DFT results

Within r²SCAN+rVV10, Ga-doped monoclinic Hf0.5Zr0.5O2 (P21/c) with Ga on 12.5% of cation sites and charge-compensating vacancies on 3.12% of O sites (no applied stress, one SQS realization with cell contents Hf14Zr14Ga4O62) (remark: not checked against measurements) is found to have a calculated band gap (counting any defect levels) of 4.18 eV. zinc blende AlN co-doped with 12.5% Mg and 12.5% Zr on the cation sites (no applied stress, one SQS realization with cell contents Al36Mg6Zr6N48) was studied in HSE06 on r²SCAN+rVV10 geometries (remark: this method missed its lab check), where its calculated band gap (counting any defect levels) equals 3.21 eV.